Calculated properties

NiMn2I6 [C2/m] was studied in r2SCAN+U+rVV10, where its average Bader charge of Ni equals 0.80 e, its average Bader charge of Mn equals 1.21 e and its average Bader charge of I equals -0.54 e.
the V-Co-Rh compound V4CoRh4 [#139] was studied in r2SCAN meta-GGA, where its Fermi-level DOS projected onto V 3d orbitals (per eV per V atom) equals 1.19, its Fermi-level DOS projected onto Co 3d orbitals (per eV per Co atom) equals 0.61 and its Fermi-level DOS projected onto Rh 4d orbitals (per eV per Rh atom) equals 0.53.
Li2AuVO2 [P-3m1] was studied in r2SCAN meta-GGA, where its average Bader charge of Li equals 0.88 e, its average Bader charge of Au equals -0.71 e, its average Bader charge of V equals 1.79 e and its average Bader charge of O equals -1.42 e.
rubidium iodide (RbI2) [#139] was studied in HSE06 hybrid DFT, where its computed energy band gap equals 2.04 eV.